Calculated properties

With r²SCAN+rVV10 with HSE06 band edges, we obtain for R-3m AgScO2(0001) on F-43m BN(110) a ΔE_v (AgScO2 relative to BN) of 2.52 eV and a ΔE_c (AgScO2 relative to BN) of 0.25 eV.

Calculations on cubic CdTe(100)/monoclinic Al2O3(100) with r²SCAN+rVV10 with HSE06 band edges yield a ΔE_v (CdTe relative to Al2O3) of 3.37 eV and a ΔE_c (CdTe relative to Al2O3) of -1.98 eV.